First-principles data

| Compound | Space group | Theory | ΔEf [eV per atom] |
|---|---|---|---|
| LuCd4O(BO3)3 | Cm | r2SCAN | -2.24 |
| brownmillerite Sr₂In₂O₅ | - | r2SCAN | -2.37 |
| BaAg₄Te₃ | Cmcm, #63 | r²SCAN+rVV10 | -0.51 |
| La₃AlBr₃ | Pm3̄m, #221 | r2SCAN | -1.52 |
| Sr₂Al₂O₅ | Ima2, #46 | r²SCAN+rVV10 | -3.27 |
| La₃Ga₃Al₂SnO₁₄ | P321, #150 | r2SCAN | -2.91 |
| cubic antiperovskite Ca₃PN | - | r2SCAN | -1.22 |
| Ti₃Mo | Cmcm, #63 | r2SCAN | -0.01 |